Task: estimate the DFT-r2SCAN result for Ag4AuZn3 (space group Pmm2).
Answer: field gradient Vzz (Au) 3.34 ×10²¹ V/m², field gradient's asymmetry (Au) 0.39, quadrupole coupling size (Au) 44.2 MHz and highest NQR line (Au) 22.6 MHz

Q: What does r²SCAN shifted to the HSE06 gap give for BaBi(PO4)2 (space group P-3)?
A: The birefringence at long wavelengths is 0.301, the birefringence at 589 nm is 0.573 and the onset of direct absorption at 1 per μm is 1.13 eV.

Task: estimate the DFT-r2SCAN result for CaGaLaPt (space group Amm2, orthorhombic).
Answer: field gradient Vzz (Pt) 33.3 ×10²¹ V/m² and field gradient's asymmetry (Pt) 0.47

Task: estimate the DFT-r2SCAN result for IrTaTiV (space group Pmmm, orthorhombic).
Answer: quadrupole coupling size (Ta) 816 MHz and highest NQR line (Ta) 175 MHz

Task: estimate the DFT-r2SCAN result for the 197Au Mössbauer spectrum of AuCa$_2$Ni (space group Amm2, orthorhombic).
Answer: quadrupole splitting (Au) 1.95 mm/s, field gradient Vzz (Au) 17.0 ×10²¹ V/m² and field gradient's asymmetry (Au) 0.70

Q: What does DFT-r2SCAN give for AgO$_6$TaW (space group R3, rhombohedral)?
A: The hole polaron mass is 8.6 m_e.

Q: What does DFT-HSE06 give for CaCr4O8 (space group R-3m)?
A: The sizes of the largest moments within atomic spheres (Cr) is 2.58 μB.

Q: What does r²SCAN+rVV10 give for C$_{20}$H$_{14}$I$_2$N$_4$O$_2$ (space group P-1, triclinic)?
A: The mean Bader charge (H) is 0.12 e.